Task: estimate the HSE result for MgB$_{2}$C$_{2}$ [Cmce, #64].
Answer: theoretical lowest direct bandgap 2.00 eV

Q: What does HSE give for BiMgO$_{3}$ [R3, #146]?
A: The theoretical lowest direct bandgap is 2.61 eV and the bandgap calculated with spin–orbit coupling (SOC) is 1.96 eV.